Computed values

- tetragonal Hf2Nb2Zn in No. 139: r²SCAN volume 19 Å³ per atom
- orthorhombic MoCoB3 in No. 63: r²SCAN volume 8 Å³ per atom
- orthorhombic Pr3Cu4Sn4 in No. 71: r²SCAN volume 22 Å³ per atom
- V2Co2Pd in P4/mbm: r²SCAN volume 12 Å³ per atom
- tetragonal Ca5Ag4Zn in No. 123: r²SCAN volume 25 Å³ per atom
- triclinic C2H12F6N6Zr in No. 2: r2SCAN+rVV10 volume 9 Å³ per atom
- tetragonal Sc2Ni4AlSi3 in No. 115: r²SCAN volume 14 Å³ per atom
- tetragonal Y4Pd in No. 122: r²SCAN volume 30 Å³ per atom
- orthorhombic Sc2ZnB2 in No. 65: r²SCAN volume 13 Å³ per atom
- rhombohedral BaMgBe2Cl8 in No. 148: r²SCAN volume 22 Å³ per atom
- monoclinic C10H12CuN6S2 in No. 14: r2SCAN+rVV10 volume 11 Å³ per atom
- Na2Be2Si3O9 in Pnma: r²SCAN volume 12 Å³ per atom